First-principles data

Q: What does DFT (LDA) give for MnSbS3 in C2/m, no. 12 (remark: doubtful: it includes the strain energy of another functional's geometry)?
A: The heat of formation is -0.38 eV/atom.

Q: What does DFT (LDA) give for Ti2TaMoSe8 in Pmm2, no. 25?
A: The heat of formation is -0.92 eV/atom.

Q: What does PET-OMat-S (machine-learned potential) give for Nb6C5N in C2/m, no. 12?
A: The heat of formation is -0.61 eV/atom.

Q: What does PBE+D3(BJ) give for AuAlS3 in Cc, no. 9 (remark: doubtful: it includes the strain energy of another functional's geometry)?
A: The heat of formation is -0.46 eV/atom.